Calculated properties

Compound & Case & Method & Remark & net areal density of Ru atoms added per cycle at 100 °C [atoms/nm²] \\
\hline
thermal ALD of Ru on Ru(10-15) from Ru(CH2CHCHCH2)(PhEt), then O2, then H2 & doses: 10 Pa for 2 s then 100 Pa for 10 s then 100 Pa for 10 s, with 5 s purges, PhEt: ethylbenzene & a mean-field microkinetic model on optB88-vdW//rev-vdW-DF2 (worse than guessing on published processes) & this model missed its lab check; every site acts as a step edge in the model; the precursor already loosens a ligand as it lands; the model has no sink for the precursor's carbon, so any that stays limits growth; self-limited growth; not yet steady; growth that counts as self-limited may still rise with the dose & 2.5 \\